Computed values

orthorhombic dimolybdenum carbide (Pbcn), Sb_{C}; r2SCAN; QTAIM atomic charge q(Sb) -0.29 e; Sb magnetic moment 0 μB; defect relaxation volume 18.6 Å3; minimum Sb-Mo distance 2.47 angstrom; minimum Sb-C distance 2.75 angstrom
excess Sb atom in non-crystalline W36Si14N50, optimized from starting points in the largest free-volume pockets, avg. over sites; r2SCAN (remark: a learned potential made the glass); QTAIM charge of Sb at the saddle point of the hop with the smallest migration barrier 0.37 e; QTAIM atomic volume of Sb at the saddle point of the hop with the smallest migration barrier 21.5 Å3; local moment on the Sb atom at the top of the lowest migration barrier 0 μB; nearest-neighbour distance of Sb at the saddle point of the lowest-barrier hop 2.32 angstrom
cubic nickel monoaluminide (Pm-3m), vacancy-assisted antimony migration, substitutional on the Al site, paired with V_Al; r2SCAN (remark: in the lowest pair an atom of Ni has filled the Al vacancy and left its own site empty); QTAIM charge of Sb in the ground-state configuration -0.11 e; magnetic moment of Sb in the lowest-energy state 0 μB; ΔV_rel (ground state) 0.4 Å3; minimum Sb-Ni distance in the ground state 2.50 angstrom; minimum Sb-Al distance in the ground state 2.86 angstrom
hexagonal tantalum diboride (P6/mmm), Sb_{i}; r2SCAN; QTAIM atomic charge q(Sb) -0.14 e; Sb magnetic moment 0 μB; defect relaxation volume 35.8 Å3; minimum Sb-B distance 2.39 angstrom; minimum Sb-Ta distance 2.57 angstrom
WC (P-6m2), Sb migration by the interstitial mechanism; r2SCAN; QTAIM charge of Sb in the ground-state configuration -0.14 e; magnetic moment of Sb in the lowest-energy state 0 μB; ΔV_rel (ground state) 26.8 Å3; minimum Sb-W distance in the ground state 2.44 angstrom; minimum Sb-C distance in the ground state 2.81 angstrom
cubic IrAl (Pm-3m), vacancy-assisted antimony migration, substitutional on the Al site, paired with V_Al; r2SCAN; Bader charge on Sb at the saddle point 0.84 e; local magnetic moment on Sb in the transition state 0 μB; relaxation volume at the saddle point 9.4 Å3; minimum Sb-Ir distance at the transition state 2.63 angstrom; minimum Sb-Al distance at the transition state 2.89 angstrom
α-cristobalite SiO2(101) surface with 4.9 single silanol groups per nm², Sb atom (in C6H18ClSb2Si2; bonded to 2 Si and Sb) of the adsorbed product of the step O-SbCl2* + Sb(SiMe3)3 → O-SbCl(Sb(SiMe3)2)* + SiMe3Cl (earlier: SbCl3 binds at O-H and loses Cl as HCl), 0.61 nm⁻² coverage; r2SCAN on r2SCAN+rVV10 geometries (remark: the product may have lower forms); atoms-in-molecules (AIM) charge on Sb in the ground state -0.46 e
cubic tungsten (Im-3m), vacancy-assisted antimony migration, substitutional on the W site, paired with V_W; r2SCAN; QTAIM charge of Sb in the ground-state configuration -0.32 e; magnetic moment of Sb in the lowest-energy state 0 μB; ΔV_rel (ground state) -2.1 Å3; minimum Sb-W distance in the ground state 2.73 angstrom
orthorhombic rhodium silicide (Pnma), interstitial antimony diffusion, lattice parameters b < a < c; r2SCAN; Bader charge on Sb at the saddle point 0.48 e; local magnetic moment on Sb in the transition state 0 μB; relaxation volume at the saddle point 30.7 Å3; minimum Sb-Rh distance at the transition state 2.47 angstrom; minimum Sb-Si distance at the transition state 2.54 angstrom